Computed values

1. gas-phase dissociative electron attachment e⁻ + Ta(NtBu)(NMe2) → Ta(NMe2) + NtBu⁻: PBE0-D3(BJ)//ωB97X-D3(BJ) (remark: not checked against measurements) thermodynamic threshold energy at 0 K 5.60 eV